First-principles data

Formula & Space group & Case & Functional & Conduction band minimum below the vacuum level [eV] \\
\hline
Tl$_{2}$Cu$_{2}$HfS$_{4}$(010) slab & #12 & d$_{slab}$ = 5.6 Å & DFT (PBEsol) & 3.54 \\